compound & space group & system & method & remark & magnetic moment per atom [μB/atom] & experiment \\
\hline
CrAuSe2 & R3m, No. 160 & - & r²SCAN & - & 0.75 & - \\
SrMnSn & P4/nmm & - & TASK & not the ground state & 1.61 & - \\
GaAlMn2LaSi & P4mm, No. 99 & - & LDA & - & 0.19 & - \\
VTiS2Se2 & P-3m1, No. 164 & - & r²SCAN+D3(BJ) & - & 0.17 & - \\
RhCo3 & Pm-3m, No. 221 & using the Ir3Rh cell parameters & GGA-PBEsol & - & 1.67 & - \\
RuCrZrTa & P4mm, No. 99 & - & GGA-PBEsol & - & 0.12 & - \\
AuTiZr2N & P4/mmm, No. 123 & using the Zr2VAuN cell parameters & r²SCAN & - & 0.23 & - \\
ZrCoNiSi2 & I-4m2 & - & OFR2 & - & 0.19 & - \\
Fe3Ge & Pm-3m & -0.8% biaxial strain in the (001) plane & BLYP & - & 1.61 & unstrained Fe3Ge (cubic L1_2 (ε1), Pm-3m): saturation moment per atom 1.65 μB (0 K) \\
Pd5Mn & P-62m, No. 189 & shear strain of +6.75% between the [1-100] and [11-20] directions & PBEsol+SOC & not the ground state & 0.80 & - \\
TlFe6Ge & P4/mmm, No. 123 & - & r²SCAN & - & 1.94 & - \\
BaVNiP2 & I-4m2 & - & LDA & - & 0.18 & - \\
hexagonal CoMnGe & - & - & TM & - & 1.25 & saturation moment per atom 0.92 μB (Ni2In type) \\
Co2Yb & I4_1/amd, No. 141 & - & optB88-vdW & 4f moments left out & 0.65 & - \\
CdI2-type VI2 & - & -3% [1-100] uniaxial strain & GAM & - & 1.00 & - \\
Pd2NiNa2 & C2/m, No. 12 & - & GGA-PBEsol & - & 0.11 & - \\
SrMgCo2Si2 & P-3m1 & - & r²SCAN+SOC & - & 0.18 & - \\
Ni2Ce3O6 & I4/mmm, No. 139 & - & GGA-PBEsol & doubtful & 0.18 & - \\
Co3GeAl2 & P4/mmm & - & HSE06 & - & 0.37 & - \\
Co2Pt5Ni & I4/mmm, No. 139 & - & LDA (VWN) & - & 0.77 & - \\
FeTa5 & P4/mmm, No. 123 & (100) in-plane biaxial strain of -2.4% & mBEEF & - & 0.11 & - \\
Ca4Pt2FeNiN2 & I4/mmm & -0.8% biaxial strain in the (001) plane & GGA-PBEsol & - & 0.13 & - \\
AuCoCaGe2 & F222, No. 22 & - & MS1 & - & 0.31 & - \\
τ-MnAl & P4/mmm & - & r²SCAN & - & 1.35 & - \\
TaFeBa2O6 & Fm-3m, No. 225 & - & TASK & not the ground state & 0.50 & - \\
Al3CoIr2Ti3 & P-62m, No. 189 & - & r²SCAN+rVV10 & - & 0.05 & - \\
Eu4O4SeS & C2/m & - & HSE06 & - & 2.40 & - \\
K2NiF4-type MnRb2F4 & - & - & r²SCAN+SOC & not the ground state & 0.71 & - \\
Pb2Mn2S3Te & Pm & - & r²SCAN+rVV10 & not the ground state & 1.25 & - \\
AuAgCo2Ca2Ge4 & C222, No. 21 & - & r²SCAN & not the ground state & 0.34 & - \\
In2NiCo & P4/mmm, No. 123 & - & PBEsol+SOC & - & 0.19 & - \\
RuCo3Y2P4 & C222, No. 21 & - & r²SCAN & - & 0.21 & - \\